{"formula": "Bi₂O₂(SO₄)", "sg": "C2/c", "case": "(3 1 0) face", "xc": "r2SCAN+rVV10", "specific surface energy [J m-2]": 0.7}
{"formula": "TlGaTe₂", "sg": "I4/mcm", "xc": "r2SCAN+rVV10", "calculated density [g/cm^3]": 7.14, "E_hull (compound itself excluded from the hull) [meV per atom]": -75, "energy of cohesion [eV atom⁻¹]": 3.02}
{"formula": "Hf₆NiAl₂", "sg": "P6̄2m", "case": "temperature: 300", "xc": "Boltzmann equation in r2SCAN", "r2SCAN BTE mode-averaged phonon linewidth normalized by frequency at 300 K [%]": 2.38, "ratio of coherence conductivity κc to total lattice thermal conductivity κL at 300 K (BTE with the r2SCAN functional) [%]": 5.48}
{"formula": "Zr₂ZnIn₃", "sg": "Cmmm", "xc": "r2SCAN meta-GGA", "magnetization M [μB per atom]": 0.0}